Computed values

ZrKRb2SeClF4 in I4mm, no. 107
functional: DFT-r2SCAN
theoretical density: 3.23 g/cm^3
energy relative to competing phases: 19 meV/atom
cohesion energy: 4.50 eV/atom

CoMnAsF in R-3m, no. 166
functional: r2SCAN+rVV10
theoretical density: 5.47 g/cm^3
energy relative to competing phases: 302 meV/atom
cohesion energy: 4.08 eV/atom
DOS at EF: 0.11 per eV per atom